DFT results

Crystal  Symmetry  Case  Theory  Computed band gap [eV]
SnSi$_2$O$_6$  C222  uniaxial [010] strain of +1%  LDA  3.4